Formula & Space group & Case & Method & ²⁷Al quadrupolar coupling constant [MHz] & η_Q & net spin within the atom's Voronoi cell [electrons] & Site-projected net spin of s character (PAW sphere) [electrons] & p-projected spin magnetization within the atom's PAW sphere [electrons] & Integrated d spin density inside the atomic PAW sphere [electrons] \\
\hline
wurtzite AlN & P63mc & B on Al's site next to Ca on Al's site, charge +1, spin 1, about C1 symmetry, nucleus: Al with 4 N at 1.84 to 1.92 Å, 1.88 Å from the atom with the most spin & DFT-HSE06 & -8.74 & 0.78 & 0.001 & -0.006 & -0.010 & 0.009 \\